First-principles data

## In4NSbPAs (Cm)
GGA-PBEsol results
highest phonon frequency at q = 0 for the cell used in the calculation: 488.1 cm^-1
ΔH_mix relative to In4NP2As (Cm) and In4NSb2As (Cm): -6.655 meV per atom

## GaMnSi (P4/nmm)
GGA-PBEsol results
highest phonon frequency at q = 0 for the cell used in the calculation: 461.1 cm^-1

## Al2AgLiTe2Se2 (C2)
HSE06 results
highest phonon frequency at q = 0 for the cell used in the calculation: 391.7 cm^-1
ΔH_mix relative to LiAgAl2Se4 (I-42m) and LiAgAl2Te4 (I-42m): 7.546 meV per atom

## ordered Mo0.5W0.5O3 (Cmm2)
SG4 results
highest phonon frequency at q = 0 for the cell used in the calculation: 1015 cm^-1

## In4NiCuAg6 (Cm)
r²SCAN results
highest phonon frequency at q = 0 for the cell used in the calculation: 176.9 cm^-1
ΔH_mix relative to Ag3CuIn2 (Amm2) and Ag3NiIn2 (Amm2): 0.717 meV per atom

## Rb2MnI4 (I4/mmm), -1.5% biaxial strain in the (001) plane
MACE-MPA-0 (machine-learned potential) results
highest phonon frequency at q = 0 for the cell used in the calculation: 156.7 cm^-1
E(ε) − E(0): 2.021 meV per atom
mean in-plane stress (negative in compression): -0.484 GPa

## NiMg3O4 (Pm-3m), -3% uniaxial strain along [110]
MACE-MPA-0+D3(BJ) (machine-learned potential) results
highest phonon frequency at q = 0 for the cell used in the calculation: 555.4 cm^-1
E(ε) − E(0): 7.707 meV per atom
uniaxial stress (tension positive): -9.034 GPa

## Co2TiTa3 (Fmm2)
PET-OMAD-S (machine-learned potential) results
highest phonon frequency at q = 0 for the cell used in the calculation: 281.2 cm^-1
ΔH_mix relative to Ta2Co (I4/mcm) and Ti2Co (I4/mcm): 7.309 meV per atom

## AlInS2Se (Cc)
r²SCAN results
highest phonon frequency at q = 0 for the cell used in the calculation: 457.2 cm^-1
ΔH_mix relative to In2S2Se (I41md) and Al2S2Se (I41md): -3.688 meV per atom

## ordered Ba2Sb0.25P0.75 (Amm2)
HSE06 results
highest phonon frequency at q = 0 for the cell used in the calculation: 198.6 cm^-1

## ordered LaAlSe0.5S1.5 (Pm)
r²SCAN results
highest phonon frequency at q = 0 for the cell used in the calculation: 398.7 cm^-1

## Mg2CdNd (Fm-3m)
PBEsol+U results
highest phonon frequency at q = 0 for the cell used in the calculation: 204.9 cm^-1
ΔH_mix relative to Mg3Nd (Fm-3m) and Cd3Nd (Fm-3m): -8.480 meV per atom